At the PBEsol level, Al₅PAs₃Sb (R3m, rhombohedral) shows a computed band gap of 0.4 eV. At the HSE06+D3(BJ) level, a neutral Ga vacancy (site 1 of 3) in InGaN₂ (P3m1, trigonal) (36-atom cell) shows a net spin moment of the cell of 3 μB and a largest spin moment on one atom of 0.560 μB. At the PBE0@PBE level, a two-dimensional (2D) nanosheet of Bi₃SbTe₆ shows a computed widest gap near the Fermi level of 1.823 eV and a computed gap between filled and empty levels of 1.823 eV. As measured, Cu (Fm-3m) has a mean surface energy of 1.7 J/m² (solid-vapor). According to PET-OMat-S (machine-learned potential), copper (110) (Fm3̄m, cubic) (7.6 Å film) has a surface energy of 1.7 J/m².